Computed values

At the r2SCAN with semicore states level, a Zn atom (bonded to 4 O at 1.96 to 2.07 Å) in amorphous InGaZnO4 (defect-free, quenched sample 6) (remark: such values missed their lab check; a learned potential made the glass) shows a nuclear quadrupole coupling constant C_Q of ⁶⁷Zn of -16.6 MHz.

According to PBE0-D3(BJ)/SMD//B3LYP-D4 with no outer waters, the aqueous conversion of [In(C2H3N3)(OH)(H2O)4]²⁺ (octahedral, singlet, ligand bound by 1 ring N, protonated at ring N) to [In(C2H3N3)(OH)(H2O)5]²⁺ (pentagonal bipyramidal, singlet, ligand bound by 1 ring N, protonated at ring N) (balanced by liquid water; ligand, in any protonation state: 1,2,4-triazole) (remark: not checked against measurements) has a change in standard Gibbs free energy at 25 °C of 12.8 kJ/mol.

According to ωB97M-V//r2SCAN+rVV10, the reaction Ru(CO)3(tmm·H)* + H2 → Ru(CO)2(tmm·H)(H2)* + CO on hydroxylated monoclinic ZrO2(-111), with 4.5 bridging OH per nm², carrying the product of O-H* + Ru(tmm)(CO)3 → O-Ru(CO)3(tmm·H)* (1.33 nm² cell) (remark: not checked against measurements) has a reaction energy with the products still adsorbed, referenced to the separated reactants of 0.36 eV, a ΔE<sub>rxn</sub> (separated reactants → separated products) of 0.78 eV and an energy required to desorb the gaseous product of 0.42 eV.

According to harmonic transition-state theory on optB88-vdW//rev-vdW-DF2, CH<sub>3</sub>CHCH* dissociation to CH<sub>3</sub>CCH* + H* on the HfN(100) surface exposing both Hf and N (remark: the same calculation in rev-vdW-DF2 missed its lab check on barriers; the program warned about an electronic state) has a lg(k<sub>fwd</sub>/s⁻¹) at 200 °C of 3.2, a lg(k<sub>fwd</sub>/s⁻¹) at 300 °C of 4.8, a lg(k<sub>fwd</sub>/s⁻¹) at 400 °C of 6.0 and a common logarithm of the rate constant of the back reaction in s⁻¹ per site, at 300 °C and unit coverages of 5.5.

According to HSE06 on r2SCAN+rVV10 geometries, Bi-doped, O-deficient anatase TiO<sub>2</sub> (2 Bi_Ti + 1 V_O in 8 f.u.) (most stable configuration found, cell and ions fully relaxed, P-1 symmetry) (remark: not checked against measurements; the anatase cell is probably only metastable) has a theoretical bandgap of 3.68 eV.

According to PBE0-D3(BJ)//ωB97X-D3(BJ), the gas-phase dissociative ionization e⁻ + NiCl2(NHMe2) → NiCl(NHMe2) + Cl⁺ + 2 e⁻ (remark: not checked against measurements) has an E<sub>th</sub> (thermochemical, 0 K) of 16.46 eV.

At the r2SCAN level, an O atom (bonded to 4 In; 3.17 Å from the defect) at interstitial H (charge +1; as a hydroxyl; nearest metals In at 2.6 Å, In at 2.8 Å, In at 2.9 Å, In at 3.2 Å and In at 3.3 Å) in amorphous-phase In<sub>2</sub>O<sub>3</sub> (remark: such values missed their lab check; a learned potential made the glass) shows an electric quadrupole coupling constant C_Q of the O-17 nucleus of 2.48 MHz and an electric-field-gradient (EFG) asymmetry η of 0.33.

At the LAK on r2SCAN geometries level, a Zn atom (bonded to 4 O; 3.60 Å from the defect) (the higher in coupling of 2 such) at an O vacancy (charge +2; the missing O was bonded to 2 In and 1 Zn; nearest metals In at 2.2 Å, In at 2.5 Å, Zn at 2.7 Å, Ga at 3.4 Å and Ga at 3.5 Å) in amorphous indium gallium zinc oxide with an atomic ratio of In:Ga:Zn = 1:3:2 (remark: such values missed their lab check; a learned potential made the glass; includes a lasting rearrangement of the glass) shows a nuclear quadrupole coupling constant C_Q of ⁶⁷Zn of 28.7 MHz.

According to r2SCAN on r2SCAN+rVV10 geometries, a Mo atom (in Cl2HMoO; bonded to O, H and 2 Cl, and to Si of the surface) of reacted MoO2Cl2 (split into Cl2HMoO (with H from the slab, on Si) and O (on Si)) on Si(100)-(2×1):H with H–Si–Si–H dimers (surface concentration Γ = 0.85 nm⁻²) (remark: other products may be lower) has a Q<sub>Bader</sub> of Mo (ground state) of 1.73 e.

According to HSE06 (partly with r2SCAN force constants) + T-matrix and Boltzmann transport, a gallium atom occupying an aluminum lattice site (GaAl) in zinc-blende aluminum arsenide (F-43m) (charge state 0, 1×10²⁰ defects per cm³) (remark: the same calculation in r2SCAN missed its lab check) has a κ<sub>lat</sub> at 300 K with boundary scattering (L = 20 nm) of 8.51 W/(m·K), a κ<sub>lat</sub> at 300 K with boundary scattering (L = 100 nm) of 20.6 W/(m·K) and a κ<sub>lat</sub> at 300 K with boundary scattering (L = 1000 nm) of 41.4 W/(m·K).

At the transition-state theory on rev-vdW-DF2//r2SCAN+rVV10 level, the reaction Si2H6(g) → SiH3* + SiH3* (dissociative adsorption; SiH3 goes to the Si atom and SiH3 to the Sn atom) at the two atoms of one dimer (bare Si and bare Sn) on otherwise H-saturated Si(001)(2×1) (2.36 nm² surface cell) (remark: r2SCAN+rVV10 missed its lab check on barriers; one fragment hasn't reached its own site) shows a base-10 logarithm of the per-site rate (s⁻¹, per free site) of barrier crossing from the gas at 1 Torr and 400 °C of 1.5, a base-10 logarithm of the per-site rate (s⁻¹, per free site) of barrier crossing from the gas at 1 Torr and 600 °C of 1.6, a base-10 logarithm of the per-site rate (s⁻¹, per free site) of barrier crossing from the gas at 1 Torr and 800 °C of 1.6, a base-10 logarithm of the per-site rate (s⁻¹, per free site) of barrier crossing from the gas at 1 Torr and 1000 °C of 1.7, a log10 k (s⁻¹) for barrier crossing from the adsorbed state, 400 °C of 8.8 and a log10 k (s⁻¹) for barrier crossing from the adsorbed state, 600 °C of 9.6.

At the B3LYP-D4/C-PCM level, the first intermediate in the aqueous cleavage of the Ge-H bond of GeH3-H by OH⁻ (3 further explicit waters, etchant at 1 mol/L, associative path; at this point: adduct) shows an internuclear distance of the scissile Ge–H bond to the leaving group of 1.655 Å, a germanium–oxygen distance in the new bond of 2.206 Å and an angle between the newly formed bond and the leaving-group bond of 178 °.

At the rev-vdW-DF2 on r2SCAN+rVV10 geometries level, one Cl atom on free-standing monolayer h-BN with a divacancy (remark: barely checked against measurements) shows an E<sub>b</sub> (most stable site, vs. free atom, positive when bound) of 4.08 eV, an energy relative to ½ Cl2 (at its deepest site) of -2.66 eV and an energy relative to an adatom on the pristine sheet (at its deepest site) of -3.33 eV.

At the HSE06 on r2SCAN geometries level, an O atom (bonded to 1 In, 1 Ga and 1 Zn; 2.82 Å from the defect) at an O vacancy holding two H (charge 0; as two H on metals; the missing O was bonded to 2 In and 2 Zn; nearest metals Zn at 1.8 Å, In at 2.2 Å, In at 2.4 Å, Zn at 3.0 Å and Ga at 3.4 Å) in amorphous indium gallium zinc oxide with an atomic ratio of In:Ga:Zn = 1:1:2 (remark: such values missed their lab check; a learned potential made the glass) shows an electric quadrupole coupling constant C_Q of the O-17 nucleus of 3.18 MHz.

At the r2SCAN on an unrelaxed geometry taken from a crystal level, gaseous Ni(tmeda)(C8H4F3O2S)2 (C8H4F3O2S has SMILES O=C(C=C([O-])C(F)(F)F)c1cccs1) (from the crystal with space group P21/c, 4 formula units per primitive cell) shows an energy of the S = 0 state relative to the S = 1 state of 175 kJ/mol.

According to RPBE//rev-vdW-DF2, the decomposition of HCOOH* to HCOO* + H* on the (110) surface of molybdenum precovered with ethylbenzene at 1.7 molecules per square nanometer (1.75 nm² cell, PhEt: ethylbenzene) (remark: not checked against measurements; the search may have missed a lower arrangement of the layer) has a reaction energy with each species adsorbed separately of -1.17 eV.

At the r2SCAN level, interstitial N at the coincidence interface of NiAl(110) with Si-terminated 3C-SiC(111) (one solute atom per 1.16 nm², matched at 10:14 surface cells, rotated by 10.9°, SiC strained by 1.4% and -0.6%) (remark: not checked against measurements; an idealized interface, with no sites tried inside the SiC) shows a ΔE<sub>FS</sub> of an interstitial solute, bulk NiAl site to NiAl fracture surface (negative if bound) of -1.77 eV.

According to PBEsol, a random distribution of interstitial boron in W (tungsten) (Im-3m) (12.0 defects per 100 lattice sites) has a ρ<sub>calc</sub> of 18.5 g/cc and a volume change relative to the perfect crystal with the same number of lattice sites (uncertainty at least 0.5 percentage points) of 7.1 %.

At the r2SCAN+rVV10 level, the reaction O-[C5H13O2Si]* + MoCl5 → O-MoCl4* + [C5H13O2Si]Cl* at a full inhibitor layer of trimethoxy(propyl)silane (bound by Si(nPr)(OMe)3 + H* → SiC5H13O2* + CH4O; 2.0 per nm²), less one molecule per cell, on amorphous TiO<sub>2</sub> surface with an OH density of 4.1 nm⁻² (1.46 nm² supercell) (remark: not checked against measurements; one patch of a glass that a learned potential made) shows a reaction energy with the products still adsorbed, referenced to the separated reactants of -1.18 eV.

At the HSE06-D3(BJ) on r2SCAN+rVV10 geometries level, a single Ne atom on a freestanding 1H-MoS<sub>2</sub> monolayer with one S vacancy in the top surface (in its physisorption well on the upper side) shows a theoretical gap between the highest occupied and lowest unoccupied states at Γ for a sheet supercell of 80 atoms of 1.72 eV.

According to r2SCAN+rVV10, the reaction O-H* + MoO2Cl2 → O-MoO2Cl* + HCl at a full inhibitor layer of 1,3-dimethylimidazol-2-ylidene (bound by IMe + H* → C5H9N2*; 0.7 per nm²) on amorphous SiO<sub>2</sub> surface with an OH density of 4.1 nm⁻² (1.45 nm² supercell) (remark: not checked against measurements; includes a rearrangement of the surface; one patch of a glass that a learned potential made; the slab has a lower form) has a ΔE<sub>rxn</sub> (separated reactants → separated products) of -0.06 eV.

At the one-shot HSE06 on r2SCAN+rVV10 orbitals and geometries level, a free-standing HfO<sub>2</sub> slab (parent phase: non-polar orthorhombic Pbcn, orientation: (111), cation layers: 5) (Miller indices referred to a 4.9 × 5.7 × 5.2 Å cell, under +1.5% biaxial strain, clean surfaces) (remark: this method missed its lab check; the k-mesh can miss a band edge) shows an IE from the bulk valence band edge (two-face mean) of 8.48 eV.

According to rev-vdW-DF2, atomic I adsorbed on Al-terminated θ-CuAl2(001) precovered with 8.2 Cl per nm² (surface cell area 1.46 nm²) (remark: the surface itself rearranges; the layer rearranges into a higher form than its reference, and a lower one may exist) has a net atoms-in-molecules (AIM) charge of the adsorbate of -0.60 e, an adsorption-induced work function change of 0.03 eV and an ω<sub>max</sub> of the adsorbate (harmonic) of 122 cm-1.

According to PBEsol with a finer k-mesh on r2SCAN+rVV10 geometries, the short-circuited TiN(111)/wz-Al<sub>0.67</sub>Sc<sub>0.33</sub>N(0001)/TiN(111) heterostructure with each electrode terminated by its Ti plane (8 cation planes thick, ordered alloy with zigzag chains of the rarer cation, rock-salt TiN strained to fit the film, single domain, with 1/3 N added for each outermost cation at its top interface) (remark: not checked against measurements; the electrode is strained by up to 5.6%; an interface reacted) has a ΔE (P<sub>up</sub> state minus P<sub>down</sub> state) of -0.59 J/m².

According to rev-vdW-DF2, the surface reaction CH<sub>4</sub>* → CH<sub>3</sub>* + H* on the Si-terminated IrSi(011) surface (axes b < a < c) (remark: not checked against measurements) has a reaction energy with each species adsorbed separately of -0.45 eV.

At the scalar-relativistic CCSD(T) level, the P–Ge pair (neutral atoms, isolated) (ΔE = E<sub>pair</sub> − ΣE_atom, lowest electronic state identified) (remark: not checked against measurements) shows an E<sub>int</sub> at R = 0.5 Å of 953.4 eV, an E<sub>int</sub> at R = 0.6 Å of 537.8 eV, an E<sub>int</sub> at R = 0.7 Å of 303.7 eV, an E<sub>int</sub> at R = 0.8 Å of 180.6 eV, an E<sub>int</sub> at R = 0.9 Å of 113.1 eV and an E<sub>int</sub> at R = 1 Å of 73.27 eV.

At the PBE0-D3(BJ)//ωB97X-D3(BJ) level, gaseous NF2Br (name: bromodifluoroamine) (remark: not checked against measurements) shows an IP_ad of 10.63 eV, a VEA of 0.60 eV and an adiabatic electron affinity EA_ad (anion fragments into a weakly bound complex) of 2.53 eV.

According to ωB97M-V/SMD//B3LYP-D4 with 12 explicit outer waters, aqueous [CrCl6]³⁻ (octahedral, quartet) has a net intrinsic atomic orbital charge of the outer-sphere water molecules of -0.66 e.

According to harmonic transition-state theory on RPBE//rev-vdW-DF2, the reaction Ir(MeCp)(chd)* → Ir(cyclo[C(CH2)CHCHCHCH])(chd)* + H* on Ir(211) (chd: 1,3-cyclohexadiene) has a lg(k<sub>fwd</sub>/s⁻¹) at 200 °C of -1.2, a lg(k<sub>fwd</sub>/s⁻¹) at 300 °C of 1.3, a lg(k<sub>fwd</sub>/s⁻¹) at 400 °C of 3.1 and a common logarithm of the reaction probability per molecule striking the surface from the gas at 300 °C of -0.9.

According to DD-PBE0, substitutional F at the O site in a-InGaZnO with In:Ga:Zn = 2:1:3 (O site with d(O–Ga) = 1.78 Å and d(O–Zn) = 1.88, 1.97 Å in the defect-free cell) (remark: a learned potential made the glass; not checked against measurements; one site in one model) has a reaction energy E<sub>r</sub> for occupying the vacant O site from ½F<sub>2</sub> (charge state going from 0 to +1, electron chemical potential at the CBM, negative if downhill) of -3.92 eV and a reaction energy E<sub>r</sub> for occupying the vacant O site from ½F<sub>2</sub> (charge state going from +2 to +1, electron chemical potential at the CBM, negative if downhill) of -4.89 eV.

At the r2SCAN+rVV10 level, F adatom on a freestanding GaSe monolayer (remark: the same atoms are lower as another defect; such values missed their lab check) shows a (+/0) defect level above the top of the valence band of 0.53 eV, a (+/0) defect level below the bottom of the conduction band of 2.06 eV, a CTL (+1/0) w.r.t. vacuum of -5.55 eV, a (0/-) defect level above the top of the valence band of 1.32 eV, a (0/-) defect level below the bottom of the conduction band of 1.27 eV and a CTL (0/-1) w.r.t. vacuum of -4.76 eV.

At the LAK with a full core hole on r2SCAN geometries level, an O atom (of a hydroxyl; neighbours In at 2.17 Å (which has 5 O), In at 2.29 Å (6 O), In at 2.37 Å (6 O); H at 0.986 Å; 0.99 Å from the defect) at interstitial H (charge +1; as a hydroxyl; nearest metals In at 2.5 Å, Ga at 2.7 Å, In at 2.7 Å, In at 2.8 Å and In at 3.1 Å) in amorphous In-Ga-Zn oxide (In:Ga:Zn = 2:1:1) (remark: such values missed their lab check; a learned potential made the glass) shows a change in oxygen K-edge X-ray absorption onset energy from that of the same atom without the defect of 2.03 eV and an O K-edge XAS spectral centroid relative to that of the same atom in the absence of the defect of 0.96 eV.